Simulation summary

r2SCAN+rVV10 gives tetragonal Rb4OBr2 [I4/mmm] a bulk elastic modulus of 17 GPa. DFT-r2SCAN gives the (101) facet of monoclinic V8MoCr2 [C2/m] a WF of 3.70 eV. DFT-r2SCAN gives the (11-20) facet of rhombohedral Mg2Rh3Si [R-3m] a WF of 4.13 eV. r2SCAN+U gives double perovskite Sr2ZnTeO6 [I4/m] a volumetric mass density of 6.14 g/cc. an optimally tuned hybrid (PBE-based, with a spin-orbit correction) predicts that Cd2TeSe [P-4m2] has a min. direct gap minus E_g (optimally tuned hybrid DFT) of 0.00 eV. DFT-r2SCAN gives trigonal PtCu2 [P-3m1] an enthalpy of formation of -0.11 eV/atom. DFT-r2SCAN gives the (001) facet of orthorhombic Cs2TeO4 [Pnma] a γ_surf of 0.20 J/m^2. DFT-r2SCAN predicts that the (0001) facet of hexagonal Nb4GaC2 [P63/mmc] has a γ_surf of 2.49 J/m^2. DFT-r2SCAN predicts that MnVTe3 [P21/m] has a magnetic moment per atom of 1.20 μ_B/atom. DFT-r2SCAN predicts that trigonal Zr2TiC3 [P-3m1] has a bulk elastic modulus of 237 GPa. diffusion Monte Carlo on cohesion (with LDA's fixed nodes, against r2SCAN) gives cubic K3Sb [Fm-3m] a DMC correction to E_coh of 0.06 eV/atom. DFT-r2SCAN predicts that hexagonal V2OsC [P63/mmc] has a volume of 11.4 A^3/atom.